Compound; Symmetry; lab value; Theory; Result
Ti5InAl4; P4/mmm; -; r²SCAN; "density 4.61 g/cm³; decomposition energy (negative if stable) 6 meV per atom; cohesive energy Ec 4.42 eV/atom; density of states at the Fermi level 0.79 per eV per atom"
C4MoTi3; R-3m, rhombohedral; -; r²SCAN; "density 5.88 g/cm³; decomposition energy (negative if stable) 62 meV per atom; cohesive energy Ec 7.02 eV/atom; density of states at the Fermi level 0.24 per eV per atom"
HMgNa3O8P2; P-1, triclinic; -; r²SCAN+rVV10; "density 2.95 g/cm³; decomposition energy (negative if stable) -13 meV per atom; cohesive energy Ec 4.97 eV/atom"
AgInSSe; Cc, monoclinic; -; r²SCAN+rVV10; "density 5.38 g/cm³; decomposition energy (negative if stable) 5 meV per atom; cohesive energy Ec 3.42 eV/atom"
AgRhTe4; P2/m, monoclinic; -; r²SCAN; "density 7.36 g/cm³; decomposition energy (negative if stable) 22 meV per atom; cohesive energy Ec 3.14 eV/atom; density of states at the Fermi level 0.32 per eV per atom"
AuLaSn; P6_3mc, hexagonal; -; r²SCAN; "density 9.53 g/cm³; decomposition energy (negative if stable) -80 meV per atom; cohesive energy Ec 4.49 eV/atom; density of states at the Fermi level 0.11 per eV per atom"
MgZn2S3; Cmc21; -; r²SCAN; "density 3.38 g/cm³; decomposition energy (negative if stable) 16 meV per atom; cohesive energy Ec 3.44 eV/atom"
Br4Cl3Nb3S; P3m1, trigonal; -; r²SCAN+rVV10; "density 4.68 g/cm³; decomposition energy (negative if stable) 26 meV per atom; cohesive energy Ec 4.40 eV/atom"
NbO8V3; Pmma, orthorhombic; -; r²SCAN+U; "density 4.92 g/cm³; decomposition energy (negative if stable) 5 meV per atom"
Al2Nb3; P4/mbm, tetragonal; -; r²SCAN; "density 6.46 g/cm³; decomposition energy (negative if stable) 36 meV per atom; cohesive energy Ec 5.63 eV/atom; density of states at the Fermi level 0.37 per eV per atom"
TaBO4; I41/amd; density = 7.86 g/cm³ (behierite); r²SCAN+rVV10; "density 8.05 g/cm³; decomposition energy (negative if stable) -89 meV per atom; cohesive energy Ec 7.33 eV/atom"
Ca2CeO4; Pbam, orthorhombic; -; r²SCAN; "density 4.66 g/cm³; decomposition energy (negative if stable) 39 meV per atom; cohesive energy Ec 6.18 eV/atom"
Fe3Ni13; Im-3m, cubic; -; r²SCAN; "density 8.96 g/cm³; decomposition energy (negative if stable) 10 meV per atom; cohesive energy Ec 4.74 eV/atom; density of states at the Fermi level 0.71 per eV per atom"
CoLaO3; R-3c, rhombohedral; density = 7280 kg/m³, or 7.28 g/cm³ (298 K, theoretical density from lattice constants); r²SCAN; density 7.41 g/cm³
CsO3; P2_1/c, monoclinic; -; r²SCAN+U; "density 3.67 g/cm³; decomposition energy (negative if stable) 3 meV per atom"
Na2O4Rb2Ti; I-42m, tetragonal; -; r²SCAN; "density 2.88 g/cm³; decomposition energy (negative if stable) 47 meV per atom; cohesive energy Ec 4.42 eV/atom"
SrCdS2; Pnma; -; r²SCAN; "density 4.47 g/cm³; decomposition energy (negative if stable) 51 meV per atom; cohesive energy Ec 3.78 eV/atom"
CuPt2Zr; P4/mmm, tetragonal; -; r²SCAN; "density 14.37 g/cm³; decomposition energy (negative if stable) 160 meV per atom; cohesive energy Ec 5.97 eV/atom; density of states at the Fermi level 0.64 per eV per atom"
Al2GeN4Zn; I-42m, tetragonal; -; r²SCAN; "density 4.73 g/cm³; decomposition energy (negative if stable) 9 meV per atom"
ordered Cd0.25Zn0.75S; I-42m, tetragonal; -; r²SCAN; "density 4.34 g/cm³; decomposition energy (negative if stable) 11 meV per atom; cohesive energy Ec 3.09 eV/atom"
N4Sc3Ta; P6_3/mmc, hexagonal; -; r²SCAN; "density 7.02 g/cm³; decomposition energy (negative if stable) 6 meV per atom; cohesive energy Ec 6.92 eV/atom; density of states at the Fermi level 0.06 per eV per atom"
Ga5HfMn2; I4/mmm, tetragonal; -; r²SCAN; "density 8.66 g/cm³; decomposition energy (negative if stable) 7 meV per atom; cohesive energy Ec 3.69 eV/atom; density of states at the Fermi level 0.32 per eV per atom"
Be2Co3Tm; P6/mmm, hexagonal; -; r²SCAN; "density 8.24 g/cm³; decomposition energy (negative if stable) -11 meV per atom; density of states at the Fermi level 0.42 per eV per atom"
AgF6U; P4_2/m, tetragonal; -; r²SCAN+U; "density 6.56 g/cm³; decomposition energy (negative if stable) -54 meV per atom"